| Formula | Symmetry | Theory | V/N [Å³ per atom] |
|---|---|---|---|
| InAu2PtSr | #44 | DFT (r2SCAN) | 22.8 |
| gamma-brass Zn11Fe2 | - | DFT (r2SCAN) | 13.6 |